single Rh atom adsorbed at a close-packed step of Ni(100) by transition-state theory on RPBE (remark: the same calculation in r2SCAN+rVV10 missed its lab check on barriers; the prefactor is assumed, and may be tenfold off) -> step-down rate per path via exchange with a step-edge atom at 25 °C 0.49 s⁻¹, step-down rate per path via exchange with a step-edge atom at 100 °C 180 s⁻¹, step-down rate per path via exchange with a step-edge atom at 250 °C 150000 s⁻¹, step-down rate per path via exchange with a step-edge atom at 400 °C 6.4e+06 s⁻¹
single Hf atom adsorbed at a close-packed step of Ta(110) by transition-state theory on r2SCAN+rVV10 with PBEsol's prefactor (remark: this method missed its lab check on barriers; the program warned about an electronic state; the slab's magnetism may be an artefact; the prefactor is assumed, and may be tenfold off) -> step-down rate per path via exchange with a step-edge atom at 25 °C 2900 s⁻¹, step-down rate per path via exchange with a step-edge atom at 100 °C 160000 s⁻¹, step-down rate per path via exchange with a step-edge atom at 250 °C 1.5e+07 s⁻¹, step-down rate per path via exchange with a step-edge atom at 400 °C 1.9e+08 s⁻¹
single tantalum adatom at the B-type step edge, with its triangular microfacet, on hafnium (0001) by transition-state theory on PBEsol (remark: the same calculation in r2SCAN+rVV10 missed its lab check on barriers; the search for paths was incomplete; the adatom is metastable, as it's lower once it enters or rearranges the surface; a saddle lies slightly off the traced path; the prefactor is assumed, and may be tenfold off; only a scale, as the barrier is under 3 kT) -> step-down rate per path via exchange with a step-edge atom at 25 °C 4.6e+11 s⁻¹, step-down rate per path via exchange with a step-edge atom at 100 °C 5.7e+11 s⁻¹, step-down rate per path via exchange with a step-edge atom at 250 °C 7.1e+11 s⁻¹, step-down rate per path via exchange with a step-edge atom at 400 °C 8.1e+11 s⁻¹
isolated Bi adatom at the A step of stepped Au(111) (square microfacet) by transition-state theory on PBEsol with r2SCAN+rVV10's prefactor (remark: the same calculation in r2SCAN+rVV10 missed its lab check on barriers; the prefactor is assumed, and may be tenfold off) -> step-down rate per path via exchange with a step-edge atom at 25 °C 4.9e+10 s⁻¹